Ni(NO3)2 [Pa-3], temperature: 300 / HSE06 (remark: without scattering by spins) / lattice contribution to the thermal conductivity at 300 K, maximum over all directions (Boltzmann transport, HSE06): 1.98 W/mK / isotropic average of κl at 300 K in the absence of isotopic disorder (HSE06 Boltzmann transport calculation): 1.98 W/mK / BTE-calculated a-axis lattice thermal conductivity κL at T = 300 K at the HSE06 level: 1.98 W/mK / lattice thermal conductivity κb at 300 K from HSE06 BTE calculations: 1.98 W/mK / c-axis lattice thermal conductivity at 300 K from the Boltzmann transport equation with HSE06: 1.98 W/mK